First-principles data

Task: estimate the transition-state theory on optB88-vdW//r2SCAN+rVV10 result for the reaction SiH2(NEt2)2 → SiH2(NEt2)* + NEt2* (SiH2(NEt2)2 = bis(diethylamino)silane) on bare W(110) slab (1.13 nm² cell, gas at 10 Pa) (remark: r2SCAN+rVV10 missed its lab check on sticking probabilities; crowded by its periodic images; the product can fall back, so it assumes a further step that takes 1 s; with estimated vibrations).
Answer: log10 of the net rate per site in s⁻¹, ignoring competing reactions (150 °C) -2.4, log10 of the net rate per site in s⁻¹, ignoring competing reactions (250 °C) -1.9, log10 of the net rate per site in s⁻¹, ignoring competing reactions (350 °C) -1.6 and log10 of the net rate per site in s⁻¹, ignoring competing reactions (450 °C) -1.4

Q: What does ωB97M-V//r2SCAN+rVV10 give for tricarbonyl(2,3-dimethylbutadiene)ruthenium adsorbed on a full inhibitor layer of (dimethylamino)trimethylsilane (bound by SiMe3(NMe2) + H* → SiC3H9* + C2H7N; 2.8 per nm²), less one molecule per cell, on amorphous SiO₂ with 4.1 OH/nm² (1.45 nm² cell) (remark: not checked against measurements; one patch of a glass that a learned potential made; the slab has a lower form)?
A: The molecular adsorption energy (negative if bound) is -0.72 eV.